Computed values

| Crystal | Functional | Remark | Result |
|---|---|---|---|
| the reaction CH3NCH2* → CH3NCH* + H* on Mo(321) | harmonic transition-state theory on rev-vdW-DF2 | this method missed its lab check on barriers | log10(k1/s⁻¹), forward step, T = 200 °C 9.3; log10(k1/s⁻¹), forward step, T = 300 °C 10.0; log10(k1/s⁻¹), forward step, T = 400 °C 10.5; log10 kb (s⁻¹ per site, unit coverages) at 300 °C 4.7; log10 γ at 300 °C, γ = reaction probability per gas-surface collision 0.0 |
| dissociation of adsorbed CCHCH(O)CHCHC into adsorbed CCHCHC(O)CHC and H on Ru(10-15) | harmonic transition-state theory on RPBE//rev-vdW-DF2 | - | log10(k1/s⁻¹), forward step, T = 200 °C 7.0; log10(k1/s⁻¹), forward step, T = 300 °C 8.2; log10(k1/s⁻¹), forward step, T = 400 °C 9.1; log10 kb (s⁻¹ per site, unit coverages) at 300 °C 0.7 |